DFT results

NbRu3 [I4/mmm], (100) surface, 5.8 Å film
functional: optB88-vdW
density of states within about 0.2 eV of the Fermi energy: 1.376 states/eV per atom